Simulation summary

| formula | case | method | remark | sum of Be atomic spin populations [electrons] | sum of C atomic spin populations [electrons] | sum of Ga atomic spin populations [electrons] | sum of Si atomic spin populations [electrons] |
|---|---|---|---|---|---|---|---|
| 4H-carborundum | pair made of gallium on the silicon site and beryllium on the silicon site (GaSi–BeSi), 4H polytype, charge 0, spin 1/2, on the hexagonal site of Si and the hexagonal site of Si, about C1 symmetry | DD-PBE0 on HSE06 geometries | not fully relaxed; probably depends on the cell's size | 0.03 | 0.93 | 0.00 | 0.04 |